{"formula": "amorphous In2O3", "case": "O atom (bonded to 4 In; 3.02 Å from the defect) at an O vacancy with one H 2.6 Å away (charge -1; as H on metal; the missing O was bonded to 4 In; the metals nearest to the vacant site are In at 1.8 Å, In at 2.1 Å, In at 2.3 Å, In at 3.0 Å and In at 3.9 Å)", "xc": "LAK on r2SCAN geometries", "remark": "such values missed their lab check; a learned potential made the glass; it may ionize in a larger cell; metals trap two of the electrons, and in HSE06 such forms are almost never as stable as charge +1", "quadrupole coupling C_Q of ¹⁷O [MHz]": 5.09}
{"formula": "β-N4Si3", "sg": "P63/m, hexagonal", "case": "Si–Si defect pair (SiN–SiN), charge -1, spin 1/2, on the N site with 3 Si at a mean 1.73 Å and the N site with 3 Si at a mean 1.73 Å, about C1 symmetry, nucleus: Si with 4 Si at 2.17 to 2.25 Å, part of the defect, 2.17 Å from the atom with the most spin", "xc": "DD-PBE0 on HSE06 geometries", "remark": "this charge is never the stable one; the isotropic part lacks core polarization", "isotropic ²⁹Si hyperfine coupling a [MHz]": -9.13, "axial ²⁹Si hyperfine coupling b (A∥ = a + 2b) [MHz]": -2.04}